At the HSE06-D3(BJ)//r²SCAN+rVV10 level, the reaction O-H* + Ru(dmbd)(CO)3 → O-Ru(CO)3(dmbd·H)* (Ru(dmbd)(CO)3 = tricarbonyl(2,3-dimethylbutadiene)ruthenium) at a full inhibitor layer of bis(dimethylamino)dimethylsilane (bound by SiMe2(NMe2)2 + H* → SiC4H12N* + C2H7N; 0.7 per nm²) on methylated amorphous SiO2 (a model of SiOCH), with 2.8 Si-CH3 and 1.4 OH per nm² (1.45 nm² cell) (remark: not checked against measurements; one patch of a glass that a learned potential made; the slab may have a lower form) shows a transition-state energy referenced to the reactants at infinite separation of 2.66 eV, an E_a from the adsorbed state of 3.32 eV, a change in transition-state energy on inhibition, inhibited minus uninhibited, most favourable site on each surface of 2.14 eV and a reaction energy with the products still adsorbed, referenced to the separated reactants of 1.96 eV.